DFT results

Si [Fd-3m], Li interstitial at the (111) coherent twin boundary, charge q = +1, vs. its ground-state bulk site
functional: HSE06 on r2SCAN geometries (VASP)
remark: not checked against measurements
site energy ΔE for 6-fold Si coordination, 0.0 Å from the central plane of the planar defect: -0.118 eV

Cu [Fm-3m], Co solute atom at the (111) surface, unreconstructed stepped (332) slab, type-B close-packed step edge with a triangular microfacet, terraces 11.7 Å across, 7.6 Å of step per Co impurity, with Co on an outermost-layer Cu site at the centre of the terrace taken as zero
functional: LDA on rescaled PBEsol geometries
remark: not checked against measurements
site energy for substitution of a step-edge Cu atom: 0.26 eV
site energy for substitution of a top-layer Cu atom at the foot of the step: -0.26 eV
energy of the adatom site at the step, with the extra Cu atom at its bulk chemical potential: 0.82 eV
terrace adatom site energy E_site (bulk reference for the extra host Cu atom): 1.79 eV